PbHfO2S (P4/mmm), at 5 GPa | PET-OMAD-S (machine-learned potential) | volume: 16.4 A^3/atom
SmAsO4 (I41/a), -3.6% uniaxial strain along [100], other dimensions held | PBEsol | magnetic moment per atom: 0.83 μ_B/atom
Ga2NP (P3m1), +1% biaxial strain in the (0001) plane | PET-OMAD-S (machine-learned potential) | volume: 15.7 A^3/atom
Pb2TiSnO6 (I4/m), at 8 GPa | WC | calculated min. direct gap: 2.298 eV